{"compound": "alpha-Li3N (10-10) surface", "system": "12.5 Å slab", "method": "GGA-PBEsol", "EA [eV]": 1.90}
{"compound": "Ga2AsSb", "space_group": "No. 160", "system": "Te_Sb defect (site 2 of 2), 1/8 substitution", "method": "r²SCAN", "remark": "doubtful", "DOS within ~0.4 eV of EF [states/eV per atom]": 0.106}
{"compound": "clausthalite (PbSe)", "system": "(110) surface plane, 10.8 Å slab", "method": "GGA-PBEsol", "surface energy σ [J m⁻²]": 0.51}
{"compound": "15R-ZnS", "system": "Ga_Zn defect (site 3 of 5), 5% Ga doping", "method": "GGA-PBEsol", "unit cell dimension a [angstrom]": 3.802, "unit cell dimension c [angstrom]": 46.66, "doped-site bond distance d_avg, averaged over the 4 nearest neighbours [angstrom]": 2.422, "relative change in volume per atom [%]": 1.188}